{"formula": "K4Ag6BaF24", "sg": "I4", "xc": "r²SCAN", "magnetization M [μB/atom]": 0.00}
{"formula": "MnRuF5", "sg": "P-1", "xc": "r2SCAN+U", "mean atomic volume [A^3/atom]": 13.6}
{"formula": "GeIr2O5", "sg": "Cc", "xc": "r²SCAN", "magnetization M [μB/atom]": 0.00}
{"formula": "Y2Zr2O4NI3", "sg": "P21/m", "xc": "r2SCAN+rVV10", "mass density [g/cm³]": 5.50, "cohesive energy E_c [eV atom⁻¹]": 6.25}
{"formula": "RhNb2O7", "sg": "C2221", "xc": "r2SCAN+rVV10", "remark": "the magnetic order is undecided", "maximum local magnetic moment [μB]": 0.47, "μ_0M_s [T]": 0.10, "absolute value of the spin polarization at E_F [%]": 88, "energetic preference for ferromagnetism over the lowest-lying alternative ordering [meV per magnetic atom]": 0.0}
{"formula": "arsenic monofluoride", "sg": "P1", "xc": "r2SCAN+rVV10", "formation energy [eV atom⁻¹]": -1.51}
{"formula": "LiHgO", "sg": "I4/mmm", "case": "(100) facet", "xc": "r²SCAN", "γ_surf [J m⁻²]": 0.29}
{"formula": "molybdenum(III) oxide", "sg": "P63/mcm", "xc": "r2SCAN+U", "mass density [g/cm³]": 6.45}
{"formula": "BaWCu2", "sg": "P-3m1", "xc": "r²SCAN", "mass density [g/cm³]": 7.83, "decomposition energy (negative if stable) [meV per atom]": 70, "cohesive energy E_c [eV atom⁻¹]": 4.40, "density of states at the Fermi level [per eV per atom]": 0.50}
{"formula": "GeSbSe4", "sg": "C2/m", "xc": "r2SCAN+rVV10", "mean atomic volume [A^3/atom]": 31.4}
{"formula": "CoIn2Te4", "sg": "P3m1", "xc": "r2SCAN+rVV10", "mean atomic volume [A^3/atom]": 31.7}
{"formula": "MgCrC", "sg": "Pbcm", "xc": "r²SCAN", "mass density [g/cm³]": 4.15, "decomposition energy (negative if stable) [meV per atom]": 151, "cohesive energy E_c [eV atom⁻¹]": 4.12, "density of states at the Fermi level [per eV per atom]": 0.24}